## orthorhombic AlYO₃ (#74)
PBEsol+D3(BJ)-ATM results
directionally averaged hole effective mass (harmonic mean): 0.965 m₀
arithmetic mean of the Voigt and Reuss shear moduli: 105.6 GPa
Young's modulus (Voigt–Reuss–Hill average): 270.8 GPa
relative total energy (R3̄c phase taken as zero): -1.76 meV per atom
Voigt-Reuss-Hill Poisson ratio ν_VRH: 0.282

## monoclinic Al₂CdSe₂Te₂ (#5), -3% biaxial strain in the (001) plane
PW91 results
directionally averaged hole effective mass (harmonic mean): 0.299 m₀

## monoclinic Mo₂WS₆ (#8), +3% biaxial strain in the (001) plane
PBE+D3(BJ) results
directionally averaged hole effective mass (harmonic mean): 0.803 m₀
total energy per atom referenced to zero strain: 25.48 meV per atom
mean in-plane normal stress in the tension-positive convention: 7.761 GPa

## monoclinic Zn₂MgO₃ (#8)
PBE results
directionally averaged hole effective mass (harmonic mean): 0.696 m₀

## orthorhombic ordered PbHf₀.₅Ti₀.₅O₃ (#25), -0.8% biaxial strain in the (001) plane
PBE+U results
remark: doubtful
directionally averaged hole effective mass (harmonic mean): 0.549 m₀

## rhombohedral ordered InGa₀.₅Al₀.₅O₃ (#146), -4.5% biaxial strain in the (0001) plane
PBEsol results
remark: doubtful
directionally averaged hole effective mass (harmonic mean): 1.822 m₀

## orthorhombic VTaO₅ (#25), +3% shear strain between [010] and [001]
PBE results
directionally averaged hole effective mass (harmonic mean): 2.823 m₀
total energy per atom referenced to zero strain: 2.039 meV per atom
shear stress τ: 1.627 GPa

## cubic ordered Cd₀.₅Zn₀.₅Ga₂O₄ (#216), +2.4% uniaxial strain along [110], other dimensions held
PBEsol results
remark: doubtful
directionally averaged hole effective mass (harmonic mean): 1.927 m₀

## MgPbO2 (P4mm)
LDA results
directionally averaged hole effective mass (harmonic mean): 1.312 m₀

## rhombohedral ordered AgTa₀.₅Nb₀.₅O₃ (#146)
PBE results
directionally averaged hole effective mass (harmonic mean): 1.844 m₀

## cubic CuYRb₂Cl₆ (#225)
PBEsol results
directionally averaged hole effective mass (harmonic mean): 1.343 m₀

## monoclinic ZnCdMgO₃ (#8), +1.5% biaxial strain in the (001) plane, other dimensions held
PBEsol results
remark: doubtful
directionally averaged hole effective mass (harmonic mean): 0.581 m₀

## monoclinic Al₆P₂As₃Sb (#8), +1.6% uniaxial strain along [001]
PBE results
directionally averaged hole effective mass (harmonic mean): 0.282 m₀
total energy per atom referenced to zero strain: 2.413 meV per atom
σ_uniaxial (tensile > 0): 2.049 GPa

## monoclinic AlY₂BN₄ (#8), at 2.5 GPa
GLLB-SC results
directionally averaged hole effective mass (harmonic mean): 1.961 m₀

## orthorhombic ordered K₀.₇₅Li₀.₂₅Ge (#62)
PBE+D3(BJ) results
remark: doubtful
directionally averaged hole effective mass (harmonic mean): 0.720 m₀

## monoclinic ordered W₀.₇₅Mo₀.₂₅SeTe (#6)
LDA results
directionally averaged hole effective mass (harmonic mean): 1.229 m₀

## wurtzite AlP (P63mc)
PBEsol results
directionally averaged hole effective mass (harmonic mean): 0.428 m₀

## tetragonal SnTi₂Ca₃O₉ (#123)
PBEsol results
directionally averaged hole effective mass (harmonic mean): 1.473 m₀

## trigonal CaH₁₂O₆I₂ (#150)
LAK results
remark: doubtful
directionally averaged hole effective mass (harmonic mean): 0.949 m₀

## trigonal BiCs₃SbBr₉ (#156), +3.38% shear strain between [11-20] and [1-100]
AM05 results
directionally averaged hole effective mass (harmonic mean): 0.995 m₀

## Ga4TeSe2S (R3m)
r2SCAN results
directionally averaged hole effective mass (harmonic mean): 0.280 m₀

## monoclinic Al₂ScBN₄ (#6)
PBEsol results
directionally averaged hole effective mass (harmonic mean): 2.381 m₀

## Na2CO3 (C2/m), +1% biaxial strain in the (010) plane
PBEsol results
remark: doubtful
directionally averaged hole effective mass (harmonic mean): 2.931 m₀

## orthorhombic Zr₂HfO₆ (#71), at 12 GPa
PBEsol results
remark: doubtful
directionally averaged hole effective mass (harmonic mean): 0.692 m₀